First-principles data

compound	symmetry	case	theory	remark	result
orthorhombic WGeSi	Pmc2$_{1}$	-	PET-OMAD-S (machine-learned potential)	-	mean atomic volume 14.8 A^3/atom
rhombohedral Y$_{2}$GaInN$_{4}$	R3m	-	DFT-PBEsol	doubtful	direction-averaged optical dielectric constant 10.24; long-wavelength refractive index n$_{∞}$ averaged over polarisation directions 3.200
monoclinic YLuSi$_{2}$O$_{7}$	C2	uniaxial [001] strain of +1%	LAK	-	calculated bandgap energy 5.52 eV
hexagonal CSiO$_{4}$	P$\bar{6}$m2	-	SevenNet-0+D3(BJ) (machine-learned potential)	-	lowest zone-centre optic mode frequency (negative when imaginary) -233.5 cm-1
trigonal NbSi$_{4}$C$_{3}$Ge$_{2}$	P3m1	-	MACE-MPA-0 (machine-learned potential)	-	lowest zone-centre optic mode frequency (negative when imaginary) 25.57 cm-1
Be2YNbSi2	P-3m1	+1% biaxial strain in the (0001) plane	MACE-MPA-0 (machine-learned potential)	-	mean atomic volume 15.1 A^3/atom
rhombohedral CoV$_{2}$RuO$_{6}$	R3	(0001)-plane biaxial strain: +2%	DFT (LDA)	-	average DOS within approximately ±0.2 eV of the Fermi level 0.591 states/eV per atom; spin polarization near the Fermi level 97.68 %; maximum spin magnetic moment on a single atom 1.261 Bohr magnetons
orthorhombic NbWO$_{4}$	Cmmm	-	DFT (LDA)	-	average DOS within approximately ±0.2 eV of the Fermi level 0.484 states/eV per atom
RbLaSi4	Pmmm	-	DFT (LDA)	-	average DOS within approximately ±0.2 eV of the Fermi level 0.326 states/eV per atom
orthorhombic MgNiZn	Imma	at 3 GPa	DFT-r2SCAN	-	calculated bandgap energy 0.00 eV
tetragonal ZrCd$_{3}$	I4/mmm	-	DFT-PBEsol	-	average DOS within approximately ±0.2 eV of the Fermi level 0.453 states/eV per atom
cubic PtAsCu$_{6}$	Fm$\bar{3}$m	-	PET-OMat-S (machine-learned potential)	-	Hill-averaged shear modulus G$_{H}$ 46.43 GPa; Hill Young's modulus E$_{H}$ 126.3 GPa; elastic stiffness constant C$_{11}$ 186.9 GPa; elastic stiffness constant C$_{12}$ 132.5 GPa; elastic stiffness constant C$_{44}$ 66.46 GPa
orthorhombic Cd$_{4}$STe$_{2}$Se	Pmm2	-	DFT-r2SCAN	-	formation enthalpy -0.64 eV atom⁻¹
cubic Ba$_{2}$Si (dibarium silicide)	Fm$\bar{3}$m	-	DFT-r2SCAN	-	compression modulus 23 GPa
orthorhombic HfSn$_{3}$S$_{8}$	Pmmm	-	DFT-PBEsol	doubtful	average DOS within approximately ±0.4 eV of the Fermi level 0.211 states/eV per atom
tetragonal BaCdPF	P4/nmm	(001)-plane biaxial strain: +4.5%	HSE06@PBE	-	calculated bandgap energy 1.46 eV